With r2SCAN, we obtain for La2TaMoN5 (P21, no. 4) a bulk modulus of 86 GPa. Calculations on CeIrSn (P-62m) with r2SCAN yield a bulk modulus of 124 GPa. With r2SCAN, we obtain for Sc3Ir2Au (P4/mmm) a bulk modulus of 151 GPa. Calculations on Gd3AlO (Pm-3m, no. 221) with r2SCAN yield a bulk modulus of 85 GPa. Calculations on SrPd2PtAs (P4/nmm, no. 129) with r2SCAN yield a bulk modulus of 109 GPa. With r2SCAN, we obtain for dysprosium(III) tungstate (C2/c, no. 15) a bulk modulus of 82 GPa. Calculations on Hf2RhAg3 (P4mm) with r2SCAN yield a bulk modulus of 145 GPa. Calculations on Y4NiIn (F-43m, no. 216) with r2SCAN yield a bulk modulus of 60 GPa. With r2SCAN, we obtain for polar orthorhombic hafnium(IV) oxide (Pca21, no. 29) a bulk modulus of 222 GPa. When HfO2 (PbCl2 type, Pnma) is measured, the bulk modulus is 340 GPa. With r2SCAN+rVV10, we obtain for Y3Ag3ZrSe8 (R-3m) a bulk modulus of 58 GPa. Calculations on LaIr2Zn5 (Immm) with r2SCAN yield a bulk modulus of 76 GPa. Calculations on Hf2CoP (P21/m, no. 11) with r2SCAN yield a bulk modulus of 174 GPa.